First-principles data

1. InGaZnO4 in the amorphous state, In atom (bonded to 5 O; to 4 O without the defect; 2.68 Å from the defect) at interstitial H (charge -1; as a hydroxyl; nearest metals In at 2.6 Å, Zn at 2.6 Å, Ga at 2.7 Å, In at 2.7 Å and In at 2.7 Å): LAK on r2SCAN geometries (remark: such values missed their lab check, which had only other elements; a learned potential made the glass; metals trap two of the electrons, and in HSE06 such forms are almost never as stable as charge +1; the sign means little, as η is near 1) quadrupole coupling C_Q of ¹¹⁵In -229 MHz
2. amorphous SiO2 with one OH group to six Si (modelled as Si36O75H6), reaction Si-OH + HCl → Si-Cl + H2O of one molecule with one Si-OH bond, at one 1.62 Å bond picked for a low product, with the attacked Si bonded to 4 O, and the leaving O to 1 H and 1 Si at an angle of 124° to the bond: r2SCAN+rVV10 (remark: this method missed its lab check on reaction energies; the glass is a bond-switching model) free energy of reaction (each gas at 1 bar, with the by-product removed to the gas, 25 °C) 0.18 eV, free energy of reaction (each gas at 1 bar, with the by-product removed to the gas, 400 °C) 0.15 eV, free energy of reaction (each gas at 1 bar, with the by-product removed to the gas, 900 °C) 0.13 eV
3. interstitial H near the interface of amorphous HfO2 on amorphous Al2O3, 2.3 Å into the amorphous HfO2 from interface 2, bonded to 1 O at charge +1, bonded to 2 Hf at charge -1: r2SCAN (remark: one site in one model; a metastable level in HSE06; the H stays a proton, with its electrons on the stack's own atoms; the same calculation in HSE06 missed its lab check) transition level above valence band of amorphous HfO2 (+1/0) 4.20 eV
4. m-hafnia, C-Mg pair (C_O–Mg_Hf), charge +2, at a 3-fold site of O, C1 symmetry, local vibrational mode: the 2nd highest of 3, mainly a stretch of O-C: HSE06 at r2SCAN's lattice (remark: its lab check passed, but had no case like this) harmonic wavenumber 1192 cm-1
5. an O vacancy in amorphous In-Zn oxide (In:Zn = 1:2): HISS (remark: a learned potential made the glass; leaves out levels buried in the valence band; some of its traps are shallow in r2SCAN, and may ionise in a larger cell) standard deviation over sites of the filled Kohn-Sham defect level (charge 0) 0.48 eV
6. In-Ga-Zn oxide (amorphous, 3:1:2 metal atomic ratio), O atom (bonded to 2 In and 2 Zn; 3.05 Å from the defect) at an O vacancy (charge +2; the missing O was bonded to 3 In and 1 Zn; nearest metals Zn at 1.9 Å, In at 2.3 Å, In at 2.4 Å, In at 2.6 Å and In at 3.4 Å): r2SCAN (remark: not checked against measurements; a learned potential made the glass; includes a lasting rearrangement of the glass; without the cell's charged background, about 0.2 eV higher per unit of positive charge; with the core hole its sign may differ) initial-state O 1s binding-energy shift (relative to its element's mean in the defect-free film) 0.28 eV, initial-state O 1s binding-energy shift (relative to the same atom without the defect) 0.18 eV
7. gas-phase reaction Sn(NMe2)2 → Sn(NMe2) + NMe2: ωB97M(2)//PBE0-D3(BJ) (remark: not checked against measurements) bond dissociation enthalpy at 298 K 256.1 kJ/mol
8. gas-phase dissociative ionization e⁻ + NbO(OMe) → Nb(OMe)⁺ + O + 2 e⁻: ωB97M-V//ωB97X-D3(BJ) (remark: not checked against measurements) thermochemical threshold energy at 0 K 13.48 eV
9. model SiOCH: methylated a-SiO2, 2.8 Si-CH3 nm⁻², 1.4 OH nm⁻², inhibitor layer of (dimethylamino)dimethyl(octyl)silane (bound by SiMe2(nOct)(NMe2) + H* → SiC10H23* + C2H7N), A = 1.45 nm² per cell: optB88-vdW//r2SCAN+rVV10 (remark: r2SCAN+rVV10 missed its lab check on layers' densities and losses; one more molecule would fit; one patch of a glass that a learned potential made; the slab may have a lower form) saturation coverage (until sites run out or further molecules gain over 0.6 eV less than the first) 0.7 molecules per nm²
10. In-Ga-Zn oxide (amorphous, 2:1:3 metal atomic ratio), Zn atom (bonded to 5 O at 1.96 to 2.16 Å), defect-free, melt-quenched sample 2: r2SCAN (remark: such values missed their lab check; a learned potential made the glass) quadrupole coupling C_Q of ⁶⁷Zn 30.4 MHz, field-gradient asymmetry η 0.63
11. neutral Cu atom interacting with a neutral Pt atom in vacuum, lowest state found, E(AB) − E(A) − E(B): scalar-relativistic LDA (remark: not checked against measurements; lacks spin-orbit coupling, which matters here) interaction energy (1 Å apart) 159.8 eV, interaction energy (1.1 Å apart) 97.88 eV, interaction energy (1.2 Å apart) 59.84 eV, interaction energy (1.3 Å apart) 36.10 eV, interaction energy (1.4 Å apart) 21.06 eV, interaction energy (1.5 Å apart) 11.46 eV
12. c-silicon, Te-O pair (Te_Si–O_i), charge 0, Cs symmetry, atom: the defect's O, with 2 Si as neighbours: r2SCAN bond angle Si-O-Si 157 degrees
13. amorphous In-Ga-O with In:Ga = 2:1, In atom (bonded to 6 O; 3.98 Å from the defect) at an O vacancy holding one H (charge +1; as H on metal; the missing O was bonded to 1 In and 2 Ga; nearest metals Ga at 2.1 Å, Ga at 2.5 Å, In at 3.1 Å, Ga at 3.2 Å and Ga at 3.6 Å): r2SCAN (remark: such values missed their lab check, which had only other elements; a learned potential made the glass) quadrupole coupling C_Q of ¹¹⁵In 124 MHz, field-gradient asymmetry η 0.54
14. In-Ga-Zn oxide (amorphous, 10:1:1 metal atomic ratio), Zn atom (bonded to 4 O at 1.91 to 2.04 Å), defect-free, melt-quenched sample 4: LAK on r2SCAN geometries (remark: such values missed their lab check; a learned potential made the glass; the sign means little, as η is near 1) quadrupole coupling C_Q of ⁶⁷Zn -17.0 MHz
15. COH adsorbed on Ir(111): r2SCAN+rVV10//rev-vdW-DF2 (remark: the same calculation in rev-vdW-DF2 missed its lab check) formation energy (against CH4(g), H2O(g) and H2(g)) 0.82 eV
16. In-Ga-Zn oxide (amorphous, 2:2:1 metal atomic ratio), O atom (bonded to 2 Ga and 2 Zn at 1.87 to 2.12 Å), defect-free, melt-quenched sample 7: r2SCAN (remark: such values missed their lab check; a learned potential made the glass; the sign means little, as η is near 1) quadrupole coupling C_Q of ¹⁷O -3.18 MHz, field-gradient asymmetry η 0.97
17. [Fe(NH3)3(OH)(H2O)2]²⁺(aq), octahedrally coordinated, sextet spin state: ωB97M-V/SMD//B3LYP-D4 with no outer waters lowest Wiberg bond order from Fe to ammonia 0.23, highest Wiberg bond order from Fe to ammonia 0.28, Wiberg bond order from Fe to hydroxide 0.65, Wiberg bond order from Fe to water 0.17
18. adsorbed B monomer on clean θ-TaN(0001) (Ta-terminated): transition-state theory on r2SCAN+rVV10 with rev-vdW-DF2's prefactor (remark: this method missed its lab check on barriers; the program warned about an electronic state; the slab's magnetism may be an artefact) rate per path of hopping in the easiest direction (25 °C) 0.91 s⁻¹, rate per path of hopping in the easiest direction (100 °C) 390 s⁻¹, rate per path of hopping in the easiest direction (250 °C) 390000 s⁻¹, rate per path of hopping in the easiest direction (400 °C) 1.8e+07 s⁻¹
19. the gas-phase dissociation PtO → Pt + O: ωB97M-V//ωB97X-D3(BJ) (remark: not checked against measurements; unsure, as CCSD(T) disagrees; includes a large, rough spin-orbit shift; a ground state's spin is unsure) bond dissociation energy at 0 K 3.67 eV
20. an O vacancy near the interface of amorphous HfO2 on amorphous InGa3Zn2O8, 1.0 Å into the amorphous HfO2 from interface 1, at a site bonded to 3 Hf, Fermi level at the VBM of amorphous InGa3Zn2O8, against O2 molecules: HSE06 (remark: one site in one model; not checked against measurements) formation energy (charge +1) 2.50 eV, formation energy (charge 0) 6.43 eV
21. Co (cobalt) (space group P63/mmc, #194), suspended (0001)-oriented film, 1.39 nm in thickness,, 7-monolayer film, J ∥ [1-100], 300 K: PBEsol (remark: not checked against measurements) ballistic conductance per width (Fermi level shifted by -0.2 eV) 20.6 G₀/nm, ballistic conductance per width (Fermi level shifted by -0.1 eV) 20.8 G₀/nm, ballistic conductance per width (Fermi level shifted by +0.1 eV) 20.0 G₀/nm, ballistic conductance per width (Fermi level shifted by +0.2 eV) 21.6 G₀/nm
22. dissociation of adsorbed Al(CH3CH(CH2)CH3)F into adsorbed Al(CH3CH(CH2)CH3) and adsorbed F on the Al-terminated RuAl(100) surface: optB88-vdW//rev-vdW-DF2 (remark: the same calculation in rev-vdW-DF2 missed its lab check) activation barrier from the adsorbed reactant 0.82 eV
23. vapor-phase conversion of ScBr3 and SiH3 into ScBr2 and SiH3Br by an abstraction mechanism: transition-state theory with Eckart tunneling on ωB97M-V//ωB97X-D3(BJ) (remark: not checked against measurements; in ωB97M-V at 300 °C it's limited by the products' separation, so only an upper bound; overstated, as the saddle lies below the reactants) log10 of the reaction probability per collision (100 °C, high-pressure limit) -2.9, log10 of the reaction probability per collision (200 °C, high-pressure limit) -2.4, log10 of the reaction probability per collision (300 °C, high-pressure limit) -2.1, log10 of the reaction probability per collision (400 °C, high-pressure limit) -2.0
24. H2O* + O* → 2 OH* on the Ru(10-11) surface: harmonic transition-state theory on optB88-vdW//rev-vdW-DF2 (remark: the same calculation in rev-vdW-DF2 missed its lab check on barriers) log10 of the forward rate constant in s⁻¹ (200 °C, per site at unit coverages) 8.3, log10 of the forward rate constant in s⁻¹ (300 °C, per site at unit coverages) 8.8, log10 of the forward rate constant in s⁻¹ (400 °C, per site at unit coverages) 9.2, log10 of the backward rate constant in s⁻¹ (300 °C, per site at unit coverages) 7.9